Simulation summary

antifluorite potassium oxide by r²SCAN => binding energy per atom relative to free atoms 2.68 eV/atom [experiment: cohesive energy = 2.73 eV per atom (atomization enthalpy at 298 K, from measured heats, thermochemical cycle)]
Ba2YCu3O7 (yttrium barium copper oxide) (Pmmm, No. 47) by r2SCAN+rVV10 => binding energy per atom relative to free atoms 5.29 eV/atom